ordered Sc0.125Al0.875N (Cm), Ru substituting for Sc, alloy with ordered site occupancies by DD-RSH-CAM => distance from the Ru atom to its nearest neighbour, N (charge 0) 2.00 Å, displacement of the Ru atom from the lattice site (charge 0) 0.12 Å, distance from the Ru atom to its nearest neighbour, N (charge -1) 2.08 Å, displacement of the Ru atom from the lattice site (charge -1) 0.19 Å, distance from the Ru atom to its nearest neighbour, N (charge -2) 2.18 Å, displacement of the Ru atom from the lattice site (charge -2) 0.30 Å